Calculated properties

crystal, space group, system, experimental value, method, result
CdS (cadmium sulfide), P63mc, "iodine substitutional on sulfur (I_{S}) (site 2 of 4), 1 in 24", "undoped CdS (sphalerite, F-43m): band gap 2.4 eV", DFT (PBE), theoretical max. energy gap near EF 0.823 eV; theoretical HOMO-LUMO energy gap ΔEHL 0.000 eV
Mg2O6SiSn, R3, "aluminum substitutional on silicon (Al_{Si}), 1 in 7", -, DFT (PBE), total spin magnetic moment of the cell 0.982 μB; largest single-site spin moment (m_max) 0.040 μB